compound; case; theory; remark; isotropic ²⁵Mg hyperfine coupling a [MHz]; axial ²⁵Mg hyperfine coupling b (A∥ = a + 2b) [MHz]
MgO; defect pair of a Mg vacancy defect and a Li substitutional on Mg (v_{Mg}–Li_{Mg}), charge 0, spin 1/2, about C2v symmetry, nucleus: Mg with 6 O at 2.02 to 2.32 Å, 2.32 Å from the atom with the most spin, mean of 4 alike; r2SCAN on HSE06 geometries; the isotropic part lacks core polarization; 0.63; -0.16